Relaxed structures from a DFT study of SiCl3OCH(CH2N(CH3)2)(CH3) adsorbed on Ni/Si-terminated NiSi(010) (axes b < a < c)

They can include metastable forms and reference structures, such as a clean host or a free molecule. Learned potentials proposed many of the starting structures, and made any amorphous part.

A slab (C5Cl3H12NNi60OSi61), relaxed in rev-vdW-DF2 with the first 48 atoms held:
143
Lattice="15.2252 0 0 -4.7476 11.3801 0 0 0 25" pbc="T T F"
Ni 6.304 1.151 6
Ni 13.917 1.151 6
Ni 0.941 2.584 6
Ni 8.554 2.584 6
Si 3.21 2.788 6
Si 10.822 2.788 6
Si -1.292 3.429 6
Si 6.32 3.429 6
Ni 2.184 4.944 6
Ni 9.797 4.944 6
Ni 4.434 6.378 6
Ni 12.046 6.378 6
Si -0.91 6.582 6
Si 6.702 6.582 6
Si 2.2 7.222 6
Si 9.813 7.222 6
Ni -1.936 8.738 6
Ni 5.677 8.738 6
Ni 0.314 10.171 6
Ni 7.926 10.171 6
Si 2.582 10.375 6
Si 10.195 10.375 6
Si -1.92 11.015 6
Si 5.693 11.015 6
Si 4.785 0.365 7.682
Si 12.397 0.365 7.682
Si 0.283 1.005 7.682
Si 7.895 1.005 7.682
Ni 2.552 1.209 7.682
Ni 10.164 1.209 7.682
Ni 4.801 2.643 7.682
Ni 12.414 2.643 7.682
Si 0.665 4.158 7.682
Si 8.277 4.158 7.682
Si 3.775 4.798 7.682
Si 11.388 4.798 7.682
Ni -1.569 5.003 7.682
Ni 6.044 5.003 7.682
Ni 0.681 6.436 7.682
Ni 8.294 6.436 7.682
Si 4.157 7.952 7.682
Si 11.77 7.952 7.682
Si -0.345 8.592 7.682
Si 7.268 8.592 7.682
Ni 1.924 8.796 7.682
Ni 9.537 8.796 7.682
Ni -3.439 10.229 7.682
Ni 4.174 10.229 7.682
Si 10.705 2.901 9.221
Si -1.176 3.325 9.222
Si -1.021 6.685 9.221
Si 2.312 7.108 9.218
Si 2.457 10.48 9.209
Si 5.82 10.904 9.207
Ni 13.969 1.064 9.369
Ni 6.215 1.199 9.405
Ni 0.997 2.51 9.388
Ni 8.451 2.647 9.407
Si 6.221 3.484 9.445
Ni 2.237 4.85 9.373
Ni 9.717 4.994 9.386
Ni 4.486 6.294 9.4
Ni 11.959 6.424 9.365
Si 6.759 6.499 9.433
Si 9.73 7.275 9.435
Ni 5.732 8.646 9.37
Ni -2.016 8.779 9.384
Ni 7.986 10.097 9.378
Ni 0.213 10.211 9.362
Si 10.256 10.295 9.434
Si -2.011 11.061 9.432
Si 3.282 2.701 9.455
Ni 4.164 10.24 10.646
Ni 10.192 1.19 10.656
Ni 12.401 2.656 10.68
Ni -1.55 4.991 10.682
Ni 0.663 6.448 10.686
Ni 1.927 8.778 10.666
Si 12.331 0.395 10.937
Si 7.952 0.92 10.908
Si 0.594 4.191 10.939
Si 11.438 4.742 10.925
Si 4.076 7.997 10.917
Si -0.313 8.527 10.939
Si 4.825 0.327 11.184
Si 0.237 1.069 11.19
Si 8.307 4.143 11.22
Si 3.728 4.844 11.198
Ni 8.23 6.452 11.249
Si 11.839 7.918 11.193
Si 7.245 8.699 11.189
Ni 2.549 1.131 11.256
Ni 4.73 2.642 11.326
Ni 6.041 4.932 11.288
Ni 9.552 8.734 11.257
Ni -3.51 10.23 11.258
Ni 8.83 2.267 12.507
Ni 5.325 9.021 12.54
Ni 0.599 9.871 12.549
Ni 6.518 0.843 12.583
Ni 13.578 1.402 12.566
Si 11.148 2.621 12.631
Ni 0.611 2.766 12.634
Si -1.512 3.751 12.645
Ni 10.009 4.669 12.602
Ni 1.85 5.197 12.563
Ni 12.326 6.066 12.568
Si -0.577 6.413 12.647
Ni 4.118 6.57 12.6
Si 6.327 6.888 12.589
Si 1.989 7.546 12.637
Ni -1.73 8.454 12.635
Si 2.929 10.182 12.619
Si 5.483 11.364 12.644
Si 2.824 3.025 12.665
Si 6.587 3.09 12.745
Si 10.104 6.908 12.679
Ni 7.614 10.377 12.657
Si 9.85 10.639 12.677
Si -1.64 10.691 12.694
H 7.689 5.254 14.229
H 5.034 5.154 14.556
H 4.37 3.506 14.791
N 6.476 3.6 14.756
H 8.539 3.883 14.966
C 7.637 4.509 15.04
C 5.16 4.207 15.096
H 5.793 1.656 15.254
H 7.572 1.852 15.262
C 6.619 2.331 15.524
H 9.478 6.316 15.816
Cl 8.018 9.112 15.814
H 5.09 4.389 16.178
O 6.714 6.379 16.197
Cl 4.764 8.56 16.244
C 7.642 5.283 16.357
H 6.578 2.542 16.604
C 9.061 5.746 16.661
Si 6.631 7.908 16.717
H 9.706 4.872 16.834
H 7.265 4.669 17.195
H 9.086 6.372 17.563
Cl 6.904 8.015 18.749

A slab (C5Cl3H12NNi60OSi61), relaxed in rev-vdW-DF2 with the first 48 atoms held:
143
Lattice="15.2252 0 0 -4.7476 11.3801 0 0 0 25" pbc="T T F"
Ni 6.304 1.151 6
Ni 13.917 1.151 6
Ni 0.941 2.584 6
Ni 8.554 2.584 6
Si 3.21 2.788 6
Si 10.822 2.788 6
Si -1.292 3.429 6
Si 6.32 3.429 6
Ni 2.184 4.944 6
Ni 9.797 4.944 6
Ni 4.434 6.378 6
Ni 12.046 6.378 6
Si -0.91 6.582 6
Si 6.702 6.582 6
Si 2.2 7.222 6
Si 9.813 7.222 6
Ni -1.936 8.738 6
Ni 5.677 8.738 6
Ni 0.314 10.171 6
Ni 7.926 10.171 6
Si 2.582 10.375 6
Si 10.195 10.375 6
Si -1.92 11.015 6
Si 5.693 11.015 6
Si 4.785 0.365 7.682
Si 12.397 0.365 7.682
Si 0.283 1.005 7.682
Si 7.895 1.005 7.682
Ni 2.552 1.209 7.682
Ni 10.164 1.209 7.682
Ni 4.801 2.643 7.682
Ni 12.414 2.643 7.682
Si 0.665 4.158 7.682
Si 8.277 4.158 7.682
Si 3.775 4.798 7.682
Si 11.388 4.798 7.682
Ni -1.569 5.003 7.682
Ni 6.044 5.003 7.682
Ni 0.681 6.436 7.682
Ni 8.294 6.436 7.682
Si 4.157 7.952 7.682
Si 11.77 7.952 7.682
Si -0.345 8.592 7.682
Si 7.268 8.592 7.682
Ni 1.924 8.796 7.682
Ni 9.537 8.796 7.682
Ni -3.439 10.229 7.682
Ni 4.174 10.229 7.682
Si 3.09 2.897 9.222
Si 6.438 3.324 9.221
Si 6.592 6.685 9.22
Si 9.926 7.109 9.218
Si 10.074 10.48 9.213
Si -1.796 10.909 9.213
Ni 6.356 1.065 9.367
Ni 13.831 1.199 9.397
Ni 8.61 2.511 9.386
Ni 0.837 2.648 9.411
Si -1.397 3.485 9.45
Ni 9.848 4.852 9.369
Ni 2.103 4.993 9.39
Ni 12.098 6.294 9.397
Ni 4.346 6.424 9.369
Si -0.856 6.5 9.436
Si 2.118 7.274 9.431
Ni -1.882 8.648 9.364
Ni 5.6 8.781 9.377
Ni 0.37 10.097 9.383
Ni 7.829 10.212 9.365
Si 2.642 10.297 9.432
Si 5.605 11.063 9.431
Si 10.893 2.704 9.453
Ni 2.577 1.193 10.676
Ni 4.79 2.653 10.678
Ni 6.063 4.989 10.68
Ni 8.277 6.448 10.684
Ni 9.546 8.776 10.668
Ni -3.446 10.24 10.652
Si 4.722 0.396 10.935
Si 0.34 0.92 10.908
Si 8.21 4.191 10.938
Si 3.827 4.734 10.924
Si 11.699 7.994 10.92
Si 7.302 8.525 10.937
Si 12.441 0.331 11.184
Si 7.853 1.072 11.188
Si 0.682 4.148 11.218
Si 11.334 4.847 11.197
Si 4.241 7.933 11.186
Si -0.38 8.676 11.187
Ni 1.935 8.736 11.249
Ni 10.164 1.133 11.256
Ni 12.344 2.643 11.317
Ni -1.58 4.933 11.3
Ni 0.613 6.45 11.252
Ni 4.108 10.235 11.253
Ni 1.186 2.289 12.516
Ni 8.213 9.872 12.543
Ni 14.143 0.835 12.579
Ni 5.971 1.399 12.564
Si 3.519 2.61 12.617
Ni 8.228 2.768 12.633
Si 6.101 3.748 12.642
Ni 2.387 4.666 12.596
Ni 9.457 5.201 12.567
Ni 4.716 6.072 12.552
Si 7.041 6.408 12.648
Ni 11.742 6.566 12.601
Si -1.267 6.869 12.636
Si 2.503 6.901 12.634
Si 9.616 7.545 12.638
Ni 5.893 8.452 12.64
Ni -2.287 9.012 12.552
Si 10.55 10.168 12.626
Ni 0.018 10.36 12.636
Si 10.443 3.027 12.671
Si 2.246 10.638 12.672
Si 5.975 10.692 12.693
Si -2.105 11.348 12.652
Si -1.053 3.099 12.764
H 0.403 5.4 14.56
H 12.39 1.757 14.718
H 11.852 4.035 14.681
N 13.831 3.32 14.832
H -2.144 5.316 14.831
H 14.08 1.207 14.993
H 0.628 2.855 15.121
C 13.329 1.976 15.244
C 12.789 4.32 15.181
H 2.53 4.323 15.311
Cl 0.781 8.407 15.461
C -0.107 3.544 15.574
C 0.474 4.951 15.571
C 1.925 4.903 16.026
H 2.348 5.916 16.075
H 13.155 1.972 16.333
H 12.638 4.341 16.271
O -0.307 5.748 16.495
Cl -2.345 7.933 16.523
H -0.268 3.248 16.626
Si -0.404 7.344 16.753
H 2.001 4.437 17.021
Cl 0.171 7.742 18.67

A slab (C5Cl3H12NNi60OSi61), relaxed in rev-vdW-DF2 with the first 48 atoms held:
143
Lattice="15.2252 0 0 -4.7476 11.3801 0 0 0 25" pbc="T T F"
Ni 6.304 1.151 6
Ni 13.917 1.151 6
Ni 0.941 2.584 6
Ni 8.554 2.584 6
Si 3.21 2.788 6
Si 10.822 2.788 6
Si -1.292 3.429 6
Si 6.32 3.429 6
Ni 2.184 4.944 6
Ni 9.797 4.944 6
Ni 4.434 6.378 6
Ni 12.046 6.378 6
Si -0.91 6.582 6
Si 6.702 6.582 6
Si 2.2 7.222 6
Si 9.813 7.222 6
Ni -1.936 8.738 6
Ni 5.677 8.738 6
Ni 0.314 10.171 6
Ni 7.926 10.171 6
Si 2.582 10.375 6
Si 10.195 10.375 6
Si -1.92 11.015 6
Si 5.693 11.015 6
Si 4.785 0.365 7.682
Si 12.397 0.365 7.682
Si 0.283 1.005 7.682
Si 7.895 1.005 7.682
Ni 2.552 1.209 7.682
Ni 10.164 1.209 7.682
Ni 4.801 2.643 7.682
Ni 12.414 2.643 7.682
Si 0.665 4.158 7.682
Si 8.277 4.158 7.682
Si 3.775 4.798 7.682
Si 11.388 4.798 7.682
Ni -1.569 5.003 7.682
Ni 6.044 5.003 7.682
Ni 0.681 6.436 7.682
Ni 8.294 6.436 7.682
Si 4.157 7.952 7.682
Si 11.77 7.952 7.682
Si -0.345 8.592 7.682
Si 7.268 8.592 7.682
Ni 1.924 8.796 7.682
Ni 9.537 8.796 7.682
Ni -3.439 10.229 7.682
Ni 4.174 10.229 7.682
Si 10.706 2.9 9.223
Si -1.18 3.324 9.223
Si -1.026 6.685 9.219
Si 2.315 7.108 9.217
Si 2.463 10.479 9.213
Si 5.819 10.91 9.21
Ni 13.968 1.065 9.369
Ni 6.221 1.2 9.398
Ni 0.995 2.509 9.394
Ni 8.453 2.648 9.41
Si 6.222 3.486 9.446
Ni 2.237 4.85 9.379
Ni 9.716 4.994 9.382
Ni 4.489 6.297 9.387
Ni 11.954 6.423 9.365
Si 6.76 6.501 9.436
Si 9.728 7.275 9.436
Ni 5.731 8.65 9.357
Ni -2.018 8.779 9.388
Ni 7.983 10.096 9.384
Ni 0.217 10.211 9.366
Si 10.254 10.293 9.436
Si -2.009 11.059 9.429
Si 3.28 2.703 9.453
Ni 10.194 1.194 10.669
Ni 12.397 2.66 10.689
Ni -1.56 4.992 10.681
Ni 0.663 6.447 10.677
Ni 1.936 8.776 10.666
Ni 4.171 10.239 10.652
Si 12.336 0.399 10.936
Si 7.958 0.919 10.905
Si 0.583 4.193 10.936
Si 11.425 4.745 10.935
Si 4.093 7.994 10.916
Si -0.308 8.522 10.935
Si 4.833 0.333 11.182
Si 0.236 1.058 11.193
Si 8.317 4.154 11.217
Si 3.743 4.864 11.19
Si 11.829 7.912 11.194
Si 7.226 8.67 11.182
Ni 2.549 1.125 11.255
Ni 4.739 2.644 11.315
Ni 6.049 4.943 11.29
Ni 8.228 6.454 11.254
Ni 9.543 8.728 11.261
Ni -3.513 10.223 11.263
Ni 8.813 2.281 12.508
Ni 1.856 5.199 12.544
Ni 0.603 9.872 12.539
Ni 6.532 0.837 12.576
Ni 13.585 1.395 12.567
Si 11.135 2.621 12.635
Ni 0.61 2.766 12.629
Si 2.821 3.026 12.623
Si -1.521 3.747 12.641
Ni 10 4.671 12.623
Ni 12.323 6.067 12.572
Si -0.576 6.405 12.644
Ni 4.137 6.58 12.604
Si 2.001 7.542 12.631
Ni -1.73 8.447 12.626
Ni 5.325 9.012 12.562
Si 2.939 10.171 12.624
Ni 7.625 10.355 12.629
Si 5.506 11.35 12.644
Si 6.584 3.099 12.732
Si 6.362 6.88 12.664
Si 10.097 6.908 12.698
Si 9.851 10.627 12.689
Si -1.635 10.68 12.671
H 4.482 4.358 14.127
N 6.284 3.435 14.767
H 5.078 1.679 14.889
H 7.797 4.916 14.928
H 6.851 1.42 15.046
C 5.159 4.405 14.996
H 5.606 5.408 14.998
H 8.349 3.238 15.199
C 6.007 2.074 15.316
C 7.536 3.953 15.387
H 2.902 5.772 15.576
O 3.408 3.12 15.964
Cl 1.938 0.591 16.071
C 4.284 4.236 16.236
H 5.92 2.117 16.412
Cl 0.415 3.522 16.401
H 7.39 4.079 16.472
C 3.496 5.518 16.469
H 4.182 6.352 16.68
Si 2.14 2.497 16.756
H 4.88 3.99 17.134
H 2.816 5.409 17.325
Cl 2.515 2.492 18.774

A slab (C5Cl3H12NNi60OSi61), relaxed in rev-vdW-DF2 with the first 48 atoms held:
143
Lattice="15.2252 0 0 -4.7476 11.3801 0 0 0 25" pbc="T T F"
Ni 6.304 1.151 6
Ni 13.917 1.151 6
Ni 0.941 2.584 6
Ni 8.554 2.584 6
Si 3.21 2.788 6
Si 10.822 2.788 6
Si -1.292 3.429 6
Si 6.32 3.429 6
Ni 2.184 4.944 6
Ni 9.797 4.944 6
Ni 4.434 6.378 6
Ni 12.046 6.378 6
Si -0.91 6.582 6
Si 6.702 6.582 6
Si 2.2 7.222 6
Si 9.813 7.222 6
Ni -1.936 8.738 6
Ni 5.677 8.738 6
Ni 0.314 10.171 6
Ni 7.926 10.171 6
Si 2.582 10.375 6
Si 10.195 10.375 6
Si -1.92 11.015 6
Si 5.693 11.015 6
Si 4.785 0.365 7.682
Si 12.397 0.365 7.682
Si 0.283 1.005 7.682
Si 7.895 1.005 7.682
Ni 2.552 1.209 7.682
Ni 10.164 1.209 7.682
Ni 4.801 2.643 7.682
Ni 12.414 2.643 7.682
Si 0.665 4.158 7.682
Si 8.277 4.158 7.682
Si 3.775 4.798 7.682
Si 11.388 4.798 7.682
Ni -1.569 5.003 7.682
Ni 6.044 5.003 7.682
Ni 0.681 6.436 7.682
Ni 8.294 6.436 7.682
Si 4.157 7.952 7.682
Si 11.77 7.952 7.682
Si -0.345 8.592 7.682
Si 7.268 8.592 7.682
Ni 1.924 8.796 7.682
Ni 9.537 8.796 7.682
Ni -3.439 10.229 7.682
Ni 4.174 10.229 7.682
Si 10.696 2.902 9.209
Si -1.17 3.314 9.217
Si -1.028 6.687 9.216
Si 2.322 7.113 9.213
Si 2.47 10.485 9.217
Si 5.803 10.906 9.216
Ni 13.986 1.05 9.408
Ni 6.226 1.2 9.375
Ni 1 2.508 9.386
Ni 8.454 2.631 9.367
Si 3.273 2.708 9.436
Si 6.231 3.482 9.436
Ni 2.24 4.855 9.366
Ni 9.71 4.998 9.387
Ni 4.487 6.301 9.387
Ni 11.951 6.425 9.37
Si 6.758 6.495 9.432
Ni 5.725 8.645 9.363
Ni -2.022 8.783 9.402
Ni 7.98 10.09 9.404
Ni 0.225 10.22 9.376
Si 10.257 10.279 9.443
Si -2.005 11.063 9.433
Si 9.723 7.289 9.459
Ni 10.162 1.203 10.664
Ni 12.391 2.667 10.655
Ni -1.556 4.985 10.667
Ni 0.673 6.446 10.664
Ni 1.952 8.779 10.665
Ni 4.155 10.245 10.679
Si 12.3 0.415 10.909
Si 7.923 0.944 10.94
Si 0.599 4.199 10.924
Si 11.423 4.734 10.93
Si 4.097 7.985 10.936
Si -0.281 8.515 10.915
Si 4.898 0.361 11.188
Si 0.264 1.039 11.219
Si 8.34 4.113 11.194
Si 3.735 4.865 11.196
Si 11.817 7.907 11.197
Si 7.23 8.632 11.185
Ni 2.571 1.148 11.251
Ni 4.737 2.655 11.262
Ni 6.05 4.928 11.265
Ni 8.218 6.425 11.254
Ni 9.546 8.726 11.335
Ni -3.509 10.222 11.282
Ni 13.572 1.401 12.508
Ni 0.62 9.854 12.536
Ni 8.838 2.262 12.57
Si 11.169 2.594 12.635
Ni 0.643 2.775 12.606
Si -1.494 3.741 12.624
Ni 10.009 4.63 12.629
Ni 1.841 5.206 12.564
Ni 12.332 6.061 12.553
Si -0.561 6.386 12.635
Ni 4.136 6.564 12.629
Si 2.008 7.548 12.633
Ni -1.709 8.431 12.593
Ni 5.357 8.997 12.553
Ni 7.603 10.36 12.585
Si -1.58 10.662 12.57
Si 5.476 11.345 12.632
Ni 6.534 0.861 12.664
Si 2.866 3.054 12.678
Si 6.611 3.106 12.699
Si 6.361 6.833 12.688
Si 10.079 6.858 12.677
Si 2.94 10.201 12.654
Si 9.837 10.622 12.744
H -3.447 9.065 14.132
H 1.583 0.431 14.56
H 0.009 1.245 14.825
N 10.372 10.524 14.752
C 11.143 9.261 15.014
C 0.636 0.387 15.11
H 10.404 8.449 15.072
H 8.493 9.638 15.21
H 13.289 0.042 15.335
C 9.1 10.498 15.53
H -2.321 7.308 15.651
Cl 4.714 0.798 15.923
O -2.002 9.995 15.888
H 0.833 0.417 16.192
C -3.167 9.217 16.234
C -2.785 7.774 16.535
Cl 0.818 9.009 16.462
H 9.327 10.418 16.605
Si -0.656 10.396 16.692
H 11.549 7.192 16.81
H -3.637 9.678 17.122
H -2.073 7.729 17.371
Cl -1.079 10.604 18.69
